Compound  System  Theory  Remark  Result
polar o-phase (Pca21) HfO2 containing uncompensated O vacancies at a site concentration of 1.56%  (111) film at 0% biaxial strain, Hf32O63 cell, uniform polarization reversal with the polar and spacer layers swapping roles  r2SCAN+rVV10  not checked against measurements  energy of the reversed state relative to the start, with the dopants left in place 8.3 meV per formula unit; spontaneous polarization (half the charge switched along c) 54.6 μC/cm²; spontaneous polarization (normal to the film) 31.8 μC/cm²
ZrO2:(Sc,Ta) in the polar Pca2₁ phase, on 12.5% and 12.5% of cation sites respectively  stress-free, one quasi-random Zr24Sc4Ta4O64 cell, uniform polarization reversal with the polar and spacer layers swapping roles  LDA  not checked against measurements  energy of the reversed state relative to the start, with the dopants left in place 1.9 meV per formula unit; spontaneous polarization (half the charge switched along c) 57.4 μC/cm²
Hf0.5Zr0.5O2:(Gd,Ta) in the polar Pca2₁ phase, on 3.12% and 3.12% of cation sites respectively  stress-free, one quasi-random Hf15Zr15GdTaO64 cell, uniform polarization reversal with the polar and spacer layers swapping roles  PBEsol  not checked against measurements  energy of the reversed state relative to the start, with the dopants left in place -0.2 meV per formula unit; spontaneous polarization (half the charge switched along c) 54.0 μC/cm²
polar o-Hf0.5Zr0.5O2 with 6.25% of the cations replaced by Sn  stress-free, one quasi-random Hf15Zr15Sn2O64 cell, uniform polarization reversal with the polar and spacer layers swapping roles  PBEsol  not checked against measurements  energy of the reversed state relative to the start, with the dopants left in place 0.1 meV per formula unit; spontaneous polarization (half the charge switched along c) 52.7 μC/cm²